DFT results

ωB97M-V//r²SCAN+rVV10 gives TiI4 adsorbed on bare α-Al2O3(0001) (coverage 0.73 per nm², intact) (remark: not checked against measurements; partly dissociated, with a bond stretched by over 18%; at best metastable, as a reacted form is lower in r2SCAN+rVV10) an Ead (negative values indicate attraction to the surface) of -3.31 eV.
HSE06-D3//r²SCAN+rVV10 predicts that thiophene adsorbed on α-quartz SiO2(0001) with 9.7 geminal silanols per nm² (coverage 0.70 per nm², intact) (remark: the same calculation in r2SCAN+rVV10 missed its lab check) has an Ead (negative values indicate attraction to the surface) of -0.38 eV.
rev-vdW-DF2//r²SCAN+rVV10 gives adsorption system of CH2F2 on hydroxylated HfO2(-111) (monoclinic phase), 2.3 terminal and 2.3 bridging OH nm^-2 (molecular adsorption, coverage 0.76 nm⁻²) (remark: not checked against measurements) an Ead (negative values indicate attraction to the surface) of -0.60 eV.
r²SCAN+rVV10 predicts that Al(NMe2)3 adsorbed on bare Mo(110) (coverage 0.89 per nm², intact) (remark: this method missed its lab check; counts from the monomer, though the vapour can be largely dimers) has an Ead (negative values indicate attraction to the surface) of -3.49 eV.
HSE06-D3//r²SCAN+rVV10 predicts that Ti(NMe2)4 adsorbed on bare anatase TiO2(101) (molecular adsorption, coverage 0.52 nm⁻²) (remark: not checked against measurements; partly dissociated, with a bond stretched by over 18%; at best metastable, as a reacted form is lower in r2SCAN+rVV10) has an Ead (negative values indicate attraction to the surface) of -2.25 eV.
ωB97M-V//r²SCAN+rVV10 predicts that SiMe3(NMe2) adsorbed on Si(110), with one H on each top Si atom (molecular adsorption, coverage 0.80 nm⁻²) (remark: not checked against measurements) has an Ead (negative values indicate attraction to the surface) of -0.53 eV.
r²SCAN+rVV10 predicts that GaMe3 adsorbed on β-Si3N4(0001) with 6.0 F and 6.0 NH per nm² (molecular adsorption, coverage 0.67 nm⁻²) (remark: not checked against measurements) has an Ead (negative values indicate attraction to the surface) of -0.56 eV.
optB88-vdW//rev-vdW-DF2 gives CH3CH(CH3)CH3* on Al-terminated Al3Ti(110) (remark: the same calculation in rev-vdW-DF2 missed its lab check) an adsorption energy, with more negative values meaning stronger binding of -0.42 eV and a formation energy relative to CH4(g) and H2(g) of 1.48 eV.